Task: estimate the HISS result for the (0 1 0) facet of ordered Sb2Se1.5Te1.5 (Immm, no. 71) (12.1 Å film) (remark: doubtful: it includes the strain energy of another functional's geometry).
Answer: E_surf 0.01 J m⁻²

Task: estimate the r2SCAN result for the (11-20) facet of Si3C (P-6m2, no. 187) (6.8 Å film).
Answer: E_surf 0.48 J m⁻²